DFT results

| Crystal | Symmetry | Case | Functional | Remark | Result |
|---|---|---|---|---|---|
| bilayer of a-HfO$_{2}$ on top of a-InGaZnO$_{4}$ | - | O atom (bonded to 3 Hf at 2.10 to 2.19 Å; 2.4 Å from the defect's centre; 2.0 Å into the amorphous HfO2 from the interface) at an O vacancy (charge +2; 3.3 Å into the amorphous HfO2 from the interface) in a stack | PBEsol ΔSCF on HSE06 geometries | atoms' shifts narrowly missed their lab check; one small model of the interface | core-level O 1s binding-energy shift (relative to the same atom without the defect) 0.50 eV; initial-state part of the O 1s shift (relative to the same atom without the defect) 0.53 eV; final-state (screening) part of the O 1s shift (relative to the same atom without the defect) -0.03 eV |
| hexagonal La2O3 | P-3m1 | Ge on La's site next to Zr on La's site, charge +2, atom: O with 1 Ge at 1.81 Å, 1 Zr at 2.20 Å and 2 La at 2.55 Å, 1.8 Å from the defect | PBEsol ΔSCF on r2SCAN geometries | such values missed their lab check | core-level O 1s binding-energy shift (relative to the same site in the perfect crystal) 1.37 eV; core-level O 1s binding-energy shift (relative to the mean over O's sites in the perfect crystal) 1.50 eV |
| m-HfO$_{2}$(010) sandwiched by Pt(111) electrodes | - | O atom (bonded to 4 Hf at 2.08 to 2.30 Å; 3.8 Å from the defect's centre; 4.1 Å into the monoclinic HfO2(010) from the electrode's outer plane) at interstitial N (1.2 Å outside the electrode's outer plane) in a stack | LAK ΔSCF on r2SCAN geometries | atoms' shifts narrowly missed their lab check; one small model of the interface | core-level O 1s binding-energy shift (relative to the same atom without the defect) 0.04 eV |
| adsorbate-free W (110) facet | - | O atom (bonded to 2 H, and to W of the surface) of intact adsorbed H2O, coverage 0.88 per nm² | PBEsol ΔSCF on r2SCAN+rVV10 geometries | not checked against measurements | core-level O 1s binding-energy shift (relative to O bonded to 2 H in gaseous H2O, after adding the adsorbate-free surface's work function) -1.31 eV |
| orthorhombic Hf$_{0.5}$Zr$_{0.5}$O$_{2}$(100) film on an amorphous SiO$_{2}$ substrate | - | O atom (bonded to 2 Hf at 2.07 to 2.39 Å and 2 Zr at 2.21 to 2.26 Å; 2.3 Å from the defect's centre; 5.4 Å into the orthorhombic Hf0.5Zr0.5O2 from the interface) at an O vacancy (charge +2; 4.5 Å into the orthorhombic Hf0.5Zr0.5O2 from the interface) in a stack | PBEsol ΔSCF on HSE06 geometries | atoms' shifts narrowly missed their lab check; one small model of the interface; the alloy is an ordered stand-in | core-level O 1s binding-energy shift (relative to the mean line inside the orthorhombic Hf0.5Zr0.5O2 without the defect) 0.57 eV; initial-state part of the O 1s shift (relative to the mean line inside the orthorhombic Hf0.5Zr0.5O2 without the defect) 0.64 eV; final-state (screening) part of the O 1s shift (relative to the mean line inside the orthorhombic Hf0.5Zr0.5O2 without the defect) -0.07 eV |
| SiO$_{2}$-covered Si(001) | - | O atom (bonded to 2 Si at 1.58 to 1.68 Å with an angle of 159°; 2.6 Å from the defect's centre; 0.6 Å into the amorphous SiO2 from the interface) at a regular Si-Si bond with added F (charge +1; 0.2 Å into the amorphous SiO2 from the interface) in a stack | PBEsol ΔSCF on HSE06 geometries | atoms' shifts narrowly missed their lab check; one small model of the interface | core-level O 1s binding-energy shift (relative to the mean line inside the amorphous SiO2 without the defect) 0.29 eV; initial-state part of the O 1s shift (relative to the mean line inside the amorphous SiO2 without the defect) 1.18 eV; final-state (screening) part of the O 1s shift (relative to the mean line inside the amorphous SiO2 without the defect) -0.89 eV |
| monoclinic HfO2(001) on amorphous SiO2 | - | O atom (bonded to 1 Si at 1.58 Å and 1 Hf at 2.03 Å with an angle of 114°; 3.2 Å from the defect's centre; 0.3 Å into the amorphous SiO2 from the interface) at an O vacancy with 2 Al in place of 2 Hf beside it (charge 0; 1.3 Å into the monoclinic HfO2 from the interface) in a stack | PBEsol ΔSCF on HSE06 geometries | atoms' shifts narrowly missed their lab check; one small model of the interface | core-level O 1s binding-energy shift (relative to the same atom without the defect) -0.65 eV; initial-state part of the O 1s shift (relative to the same atom without the defect) -0.75 eV; final-state (screening) part of the O 1s shift (relative to the same atom without the defect) 0.10 eV |
| magnesia | - | complex of a substitutional gallium impurity at the magnesium site and an oxygen vacancy, charge -1, atom: O with 5 Mg at 1.96 to 2.09 Å and 1 Ga at 2.49 Å, 2.5 Å from the defect | r2SCAN ΔSCF | such values missed their lab check; less sure, as charge may have moved towards the hole | core-level O 1s binding-energy shift (relative to the perfect crystal) -1.47 eV; final-state (screening) part of the O 1s shift (relative to the perfect crystal) -0.53 eV |
| amorphous oxide with a metal composition of In:Ga:Zn = 2:3:1 | - | O atom (neighbours In at 2.07 Å (which has 5 O), In at 2.13 Å (6 O), In at 2.15 Å (6 O), In at 2.54 Å (4 O); 3.6 Å from the defect) at an O vacancy holding one H (charge -1; as H on metal; the missing O was bonded to 1 In and 2 Ga; nearest metals Ga at 1.7 Å, In at 1.8 Å, Ga at 2.1 Å, Ga at 3.0 Å and Ga at 3.5 Å) | LAK ΔSCF on r2SCAN geometries | not checked against measurements; a learned potential made the glass; the structure isn't a minimum in HSE06; metals trap two of the electrons, and in HSE06 such forms are almost never as stable as charge +1; includes a lasting rearrangement of the glass; without the cell's charged background, about 0.2 eV higher per unit of positive charge | core-level O 1s binding-energy shift (relative to its element's mean in the defect-free film) -0.64 eV |
| baddeleyite-type hafnium dioxide | - | complex of a substitutional niobium impurity at the hafnium site and an interstitial nitrogen atom, charge +2, atom: O with 1 N at 1.44 Å, 2 Hf at 2.16 to 2.41 Å and 1 Nb at 2.19 Å, 1.4 Å from the defect | HSE06 ΔSCF on r2SCAN geometries | such values missed their lab check | core-level O 1s binding-energy shift (relative to the same site in the perfect crystal) 2.98 eV; core-level O 1s binding-energy shift (relative to the mean over O's sites in the perfect crystal) 2.72 eV |
| (111) facet of Y$_{2}$O$_{3}$ in the bixbyite structure, hydroxylated to 3.1 bridging OH per nm² | - | O atom (in C5HF6O2; bonded to C, and to Y of the surface; one of 2 alike) of reacted hexafluoroacetylacetone (enol) (split into C5HF6O2 (on Y) and H (on O)), coverage 0.52 per nm² | PBEsol ΔSCF on r2SCAN+rVV10 geometries | not checked against measurements; other products may be lower; less sure, as electrons probably drifted into a level that the hole pulls down | core-level O 1s binding-energy shift (relative to O bonded to C in gaseous Hhfac) -2.71 eV |
| a-In-Zn-O (cation ratio In:Zn = 2:1) | - | O atom (neighbours Zn at 2.06 Å (which has 4 O), In at 2.17 Å (5 O), In at 2.18 Å (6 O), In at 2.18 Å (5 O); 3.25 Å from the defect) at an O vacancy (charge 0; the missing O was bonded to 3 In and 1 Zn; nearest metals In at 1.6 Å, Zn at 1.8 Å, In at 2.0 Å, In at 2.9 Å and In at 3.7 Å) | HSE06 ΔSCF on r2SCAN geometries | not checked against measurements; a learned potential made the glass; includes a lasting rearrangement of the glass | core-level O 1s binding-energy shift (relative to its element's mean in the defect-free film) 0.01 eV |
| amorphous oxide with a metal composition of In:Ga:Zn = 4:1:1 | - | O atom (neighbours Ga at 1.85 Å (which has 4 O), In at 2.06 Å (5 O), In at 2.14 Å (5 O); 2.33 Å from the defect) at an O vacancy (charge +2; the missing O was bonded to 2 In and 1 Ga; nearest metals In at 2.5 Å, Ga at 2.6 Å, In at 2.6 Å, In at 3.2 Å and In at 3.5 Å) | LAK ΔSCF on r2SCAN geometries | not checked against measurements; a learned potential made the glass; without the cell's charged background, about 0.2 eV higher per unit of positive charge | core-level O 1s binding-energy shift (relative to its element's mean in the defect-free film) 0.79 eV |
| orthorhombic Hf$_{0.5}$Zr$_{0.5}$O$_{2}$ capacitor with W(001) electrodes and 6.0 excess oxygen atoms per nm² | - | O atom (bonded to 2 W at 1.99 to 2.11 Å and 1 Hf at 2.04 Å; 2.9 Å from the defect's centre; 1.3 Å outside the electrode's outer plane that the polarization points away from) at N on O's site (1.3 Å outside the electrode's outer plane that the polarization points away from) in a stack | PBEsol ΔSCF on r2SCAN geometries | atoms' shifts narrowly missed their lab check; one small model of the interface; the stack has a lower, rebuilt form; the shift's zero is unsure by a few tenths of an eV | core-level O 1s binding-energy shift (relative to the mean line 3 to 5.5 Å from the metal in the orthorhombic Hf0.5Zr0.5O2 without the defect) -0.49 eV; initial-state part of the O 1s shift (relative to the mean line 3 to 5.5 Å from the metal in the orthorhombic Hf0.5Zr0.5O2 without the defect) 0.11 eV; final-state (screening) part of the O 1s shift (relative to the mean line 3 to 5.5 Å from the metal in the orthorhombic Hf0.5Zr0.5O2 without the defect) -0.60 eV |
| amorphous oxide with a metal composition of In:Ga:Zn = 5:1:3 | - | O atom (neighbours Ga at 1.80 Å (which has 4 O), In at 2.18 Å (6 O), In at 2.19 Å (6 O)), defect-free, quenched sample 6 | r2SCAN ΔSCF | not checked against measurements; a learned potential made the glass | core-level O 1s binding-energy shift (relative to its element's mean in the defect-free film) 0.24 eV |
| bare θ-TaN(0001), ending in Ta | - | O atom (in C6MoO6; bonded to C, and to 2 Ta of the surface; one of 2 alike) of reacted Mo(CO)6 (split into C5MoO5 (on Ta) and CO (on Ta)), coverage 1.12 per nm² | RPBE ΔSCF on r2SCAN+rVV10 geometries | not checked against measurements; the surface is metastable, as it has a lower form; other products may be lower | core-level O 1s binding-energy shift (relative to O bonded to C in gaseous hexacarbonylmolybdenum, after adding the adsorbate-free surface's work function) -2.87 eV |
| alpha-aluminium oxide | - | complex of a substitutional calcium impurity at the aluminum site and a substitutional fluorine impurity at the oxygen site, charge 0, atom: O with 3 Al at 1.78 to 1.92 Å and 1 Ca at 2.06 Å, 2.1 Å from the defect | PBEsol ΔSCF on r2SCAN geometries | such values missed their lab check | core-level O 1s binding-energy shift (relative to the perfect crystal) -0.67 eV |
| SiO$_{2}$ film on Si$_{3}$N$_{4}$ | - | O atom (bonded to 1 Si at 1.62 Å and 1 As at 1.90 Å with an angle of 119°; bonded to the added As; 0.8 Å into the amorphous Si3N4 from the interface) at a Si dangling bond (backed by two N and one O) with As in place of the Si (charge -2; at the interface) in a stack | HSE06 ΔSCF | atoms' shifts narrowly missed their lab check; one small model of the interface; includes this model's interface dipole | core-level O 1s binding-energy shift (relative to the mean line inside the amorphous SiO2 without the defect) -3.24 eV |
| a-Ga-Zn-O (cation ratio Ga:Zn = 1:5) | - | O atom (neighbours Ga at 1.83 Å (which has 4 O), Zn at 1.93 Å (4 O), Zn at 2.03 Å (4 O), Zn at 2.06 Å (3 O); 2.45 Å from the defect) at an O vacancy holding one H (charge +1; as H on metal; the missing O was bonded to 1 Ga and 2 Zn; nearest metals Zn at 1.7 Å, Zn at 1.9 Å, Ga at 2.4 Å, Zn at 2.8 Å and Zn at 2.8 Å) | HSE06 ΔSCF on r2SCAN geometries | not checked against measurements; a learned potential made the glass; without the cell's charged background, about 0.2 eV higher per unit of positive charge | core-level O 1s binding-energy shift (relative to its element's mean in the defect-free film) 0.96 eV |
| HfO2/SiO2 on Si(001) | - | O atom (bonded to 1 Si at 1.67 Å and 2 Hf at 2.11 to 2.27 Å; 4.7 Å from the defect's centre; 0.4 Å into the amorphous SiO2 from the SiO2/HfO2 interface nearest the channel's upper face) at an O vacancy (charge +2; 0.5 Å into the amorphous SiO2 from the SiO2/HfO2 interface nearest the channel's upper face) in a stack | r2SCAN ΔSCF on HSE06 geometries | atoms' shifts narrowly missed their lab check; one small model of the interface; includes a wider rearrangement of the stack; the defect has rebonded away from its first site; a final state kept from drawing electrons into an empty level; not converged with the cell's size | core-level O 1s binding-energy shift (relative to the same atom without the defect) 1.30 eV |
| clean 4H-SiC(11$\bar{2}$0) surface | - | O atom (bonded to H and C, and to Si of the surface) of intact adsorbed EtOH, coverage 0.93 per nm² | r2SCAN ΔSCF on r2SCAN+rVV10 geometries | not checked against measurements; at best metastable, as a reacted form is lower | core-level O 1s binding-energy shift (relative to O bonded to H and C in gaseous EtOH) 0.38 eV; initial-state part of the O 1s shift (relative to O bonded to H and C in gaseous EtOH) 3.03 eV; final-state (screening) part of the O 1s shift (relative to O bonded to H and C in gaseous EtOH) -2.65 eV |
| a-In-Zn-O (cation ratio In:Zn = 1:1) | - | O atom (neighbours Zn at 1.93 Å (which has 4 O), In at 2.03 Å (4 O), Zn at 2.05 Å (5 O), Zn at 2.08 Å (4 O); 2.42 Å from the defect) at an O vacancy (charge +2; the missing O was bonded to 2 In and 2 Zn; nearest metals In at 2.4 Å, In at 2.7 Å, Zn at 2.7 Å, Zn at 2.7 Å and Zn at 2.7 Å) | HSE06 ΔSCF on r2SCAN geometries | not checked against measurements; a learned potential made the glass; without the cell's charged background, about 0.2 eV higher per unit of positive charge | core-level O 1s binding-energy shift (relative to its element's mean in the defect-free film) 0.74 eV |
| a-In-Ga-O (cation ratio In:Ga = 2:1) | - | O atom (of a hydroxyl; neighbours Ga at 2.00 Å (which has 5 O), In at 2.30 Å (6 O), In at 2.50 Å (5 O); H at 0.970 Å; 0.97 Å from the defect) at interstitial H (charge -1; as a hydroxyl; nearest metals Ga at 2.4 Å, In at 2.7 Å, In at 2.8 Å, Ga at 2.8 Å and In at 3.0 Å) | r2SCAN ΔSCF | a learned potential made the glass; it may ionize in a larger cell; metals trap two of the electrons, and in HSE06 such forms are almost never as stable as charge +1; without the cell's charged background, about 0.2 eV higher per unit of positive charge | core-level O 1s binding-energy shift (relative to its element's mean in the defect-free film) 1.46 eV |
| HZO | Pc, monoclinic | complex of a substitutional aluminum impurity at the zirconium site and a substitutional yttrium impurity at the hafnium site, polar orthorhombic phase, Hf and Zr in alternate (001) planes, charge -2, atom: O with 1 Al at 1.86 Å, 1 Zr at 2.09 Å and 1 Y at 2.30 Å, 1.9 Å from the defect | PBEsol ΔSCF on r2SCAN geometries | such values missed their lab check | core-level O 1s binding-energy shift (relative to the same site in the perfect crystal) -0.69 eV; core-level O 1s binding-energy shift (relative to the mean over O's sites in the perfect crystal) -0.91 eV |